{"compound": "monoclinic ZrO2", "system": "Mo_Zr, charge 0, spin 1, about C1 symmetry, nucleus: Mo with 7 O at 2.02 to 2.21 Å, part of the defect and with the most spin", "method": "HSE06 hybrid DFT", "remark": "not checked against measurements", "⁹⁵Mo quadrupolar coupling constant C_Q [MHz]": -4.13, "η": 0.87}